Simulation summary

- CaTi2O4-type magnesium aluminum oxide: r2SCAN meta-GGA hole mass along the a-axis 0.73 m_e, c-axis hole effective mass 5.2 m_e, b-axis hole effective mass 28 m_e
- VK4P2S9 (Pna2_1): r2SCAN+rVV10 b-axis hole effective mass 0.44 m_e, hole mass along the a-axis 2.2 m_e, c-axis hole effective mass 5.1 m_e